Computed values

formula	space group	system	theory	density of states within about 0.4 eV of the Fermi level [states/eV per atom]
tetragonal AlIn3Pd4	P4/mmm	neutral Pd antisite on the In site (PdIn) (next to 1 Al, 5 In and 8 Pd), simulation box of 32 atoms	HISS	0.265